GAM predicts that the Pt₃Ag₂ (001) surface (No. 139) (10.1 Å film) has a work function of 4.16 eV.
HSE06 gives a Cl substitutional on Se in AgAlSnSe₄ (No. 82) (1 in 20) a lattice constant a of 6.027 Å, a lattice constant c of 10.84 Å, a mean distance from the doped site to its 3 nearest neighbours of 2.751 Å and a change in volume per atom of 1.406 %.